DFT results

rVV10 run on InHBr2 [P6_3/mmc, No. 194] finished: formation energy from the elements = -0.36 eV per atom
HSE run on Ba3Ti2O7 [I4/mmm] finished: formation energy from the elements = -3.15 eV per atom
rev-vdW-DF2 run on CsRb2Au3Bi2 [R-3m, No. 166] finished: formation energy from the elements = -0.38 eV per atom
PET-OMAD-S (machine-learned potential) run on ZnGa3Y4 [Imm2, No. 44] finished: formation energy from the elements = -0.32 eV per atom
r²SCAN run on CuSnO2 [P6_3/mmc, No. 194] finished: formation energy from the elements = -0.70 eV per atom
PET-OMat-S (machine-learned potential) run on CuAl5 [P2/m, No. 10] finished: formation energy from the elements = -0.03 eV per atom
GGA-PBEsol run on ScAuO [P4/nmm] finished: formation energy from the elements = -2.19 eV per atom
r²SCAN run on Nb3Au [Pm-3n, No. 223] finished: formation energy from the elements = -0.13 eV per atom
PET-OMat-S (machine-learned potential) run on NiCu3Ga2 [P-3m1, No. 164] finished: formation energy from the elements = 0.03 eV per atom
MACE-MPA-0 (machine-learned potential) run on Co2NiCu3Sn6 [R-3, No. 148] finished: formation energy from the elements = -0.07 eV per atom
WC run on Ti3VAl2N2 [P3m1, No. 156] (remark: doubtful: it includes the strain energy of another functional's geometry) finished: formation energy from the elements = -1.29 eV per atom
DFT-LDA run on TaIrPtNi [Pmmm] finished: formation energy from the elements = -0.58 eV per atom
r²SCAN run on HfZr2Pd [P4/mmm, No. 123] finished: formation energy from the elements = -0.36 eV per atom
GAM run on CaInGe [P63/mmc] finished: formation energy from the elements = -0.09 eV per atom
GGA-PBEsol run on Mg2CdZnS4 [P-42m, No. 111] finished: formation energy from the elements = -1.05 eV per atom
GGA-PBEsol run on VCrTi2Ta2C6 [C2, No. 5] (remark: doubtful: it relaxed to a cell whose proportions differ from the given one's by over 8%) finished: formation energy from the elements = -0.60 eV per atom